Computed values

crystal  symmetry  system  theory  remark  result
Ni6Fe  R-3, #148  -  hybrid DFT (HSE06)  -  average DOS within approximately ±0.2 eV of the Fermi level 0.319 states/eV per atom; spin polarization around the Fermi energy -36.37 %; max. atomic spin moment ms 3.426 μ_B
Cu5Ta  P4/mmm, #123  (101) surface, film thickness 10.5 Å  hybrid DFT (HSE06)  -  average DOS within approximately ±0.2 eV of the Fermi level 0.400 states/eV per atom
Y2RhAl4Ge2  I4/mmm  (101) surface, 8.1 Å film  DFT (LDA)  -  average DOS within approximately ±0.2 eV of the Fermi level 0.617 states/eV per atom
InNi3  I4/mmm, #139  (100) surface, film thickness 5.7 Å  DFT (r2SCAN)  doubtful: the average over energy may be far from the value at the Fermi level itself, and can even change the other way  average DOS within approximately ±0.2 eV of the Fermi level 1.441 states/eV per atom
Cu2YMg2Ge2  R-3m, #166  (11-20) surface, film thickness 8.4 Å  DFT-PBEsol  -  average DOS within approximately ±0.2 eV of the Fermi level 0.269 states/eV per atom
GaAu5Sr  I-4m2, #119  (100) surface, film thickness 10.7 Å  DFT-PBEsol  -  average DOS within approximately ±0.2 eV of the Fermi level 0.309 states/eV per atom
Sr2Pd2Ga  Immm  (100) surface, 8.6 Å film  LDA+SOC  -  average DOS within approximately ±0.2 eV of the Fermi level 0.655 states/eV per atom
CrPt5  P4/mmm  (110) surface, 3.8 Å film  DFT (LDA)  -  average DOS within approximately ±0.2 eV of the Fermi level 1.538 states/eV per atom; spin polarization around the Fermi energy 8.16 %; max. atomic spin moment ms 0.598 μ_B